{"compound": "As3Bi2P3S12", "space_group": "#6", "method": "DFT (LDA)", "remark": "doubtful: it includes the strain energy of another functional's geometry", "formation energy referenced to the P21/m phases of BiAs3S6 and BiP3S6 [meV atom⁻¹]": 2.359}
{"compound": "AsBi2P5S12", "space_group": "#6", "method": "PET-MAD-S 1.6+D3(BJ) (machine-learned potential)", "remark": "doubtful: the cell and its end members may not have kept one structure", "formation energy referenced to the P21/m phases of BiAs3S6 and BiP3S6 [meV atom⁻¹]": 3.384}